Calculated properties

MgPt2Ni (P4/mmm), ferromagnetic (001) planes stacked antiferromagnetically
functional: HSEsol
net magnetic moment μ: 0.00 μ_B/atom